Calculated properties

Q: What does r2SCAN meta-GGA give for the Zr-Rh-Zn-Ga compound ZrRh4Zn2Ga (P4/mmm, no. 123)?
A: The volume is 14.3 Å³ per atom.

Task: estimate the HSE06 hybrid DFT result for CsRbSiSeS2 (C2/m).
Answer: calculated least direct gap 3.70 eV and calculated band gap with spin-orbit coupling 3.59 eV

Task: estimate the r2SCAN+rVV10 result for C12H16N6O2 (C2/c, no. 15).
Answer: field gradient Vzz (O) 16.4 ×10²¹ V/m², field gradient's asymmetry (O) 0.44, quadrupole coupling size (O) 10.2 MHz and highest NQR line (O) 2.95 MHz

Task: estimate the HSE06 hybrid DFT result for PON (P32, no. 145).
Answer: calculated band gap 7.17 eV

Q: What does r2SCAN meta-GGA give for Y4MnGa12 (Im-3m)?
A: The volume is 18.6 Å³ per atom.

Q: What does HSE06 hybrid DFT give for cesium selenide (Cs2Se3) (Cmc21, no. 36)?
A: The calculated least direct gap is 1.72 eV and the calculated band gap with spin-orbit coupling is 1.63 eV.

Q: What does r2SCAN+rVV10 give for silver indium tin selenide (AgInSnSe4) (I-4, no. 82)?
A: The volume is 27.8 Å³ per atom.

Q: What does r2SCAN meta-GGA give for ZnH2Se2O8 (P21/c, no. 14)?
A: The field gradient Vzz (Zn) is 2.23 ×10²¹ V/m², the field gradient's asymmetry (Zn) is 0.39, the quadrupole coupling size (Zn) is 6.57 MHz, the highest NQR line (Zn) is 1.92 MHz, the field gradient Vzz (H) is 2.81 ×10²¹ V/m² and the field gradient's asymmetry (H) is 0.20.

Q: What does r2SCAN meta-GGA give for ordered Hf1.5Zr0.5Ni (Cmcm, no. 63)?
A: The absorption of a small sphere in water (400 to 700 nm) is 17 μm²/μm³ and the absorption of a small sphere in water (700 to 1350 nm) is 3.7 μm²/μm³.

Task: estimate the r2SCAN+rVV10 result for lithium mercury oxide (LiHgO) (C2/m, no. 12).
Answer: energy above hull 124 meV/atom, cohesive energy 2.85 eV/atom, density 8.74 g/cm³ and formation energy with spin-orbit coupling -1.124 eV/atom

Task: estimate the r2SCAN+U result for sodium thallium nickel oxide (Na2TlNiO4) (P2/m, no. 10).
Answer: states at the Fermi level 0.035 per eV per atom

Task: estimate the r2SCAN meta-GGA result for ytterbium platinum germanide (YbPtGe) (Pnma, no. 62).
Answer: elastic constant (C44) 61.8 GPa, elastic constant (C55) 39.3 GPa and elastic constant (C66) 37.0 GPa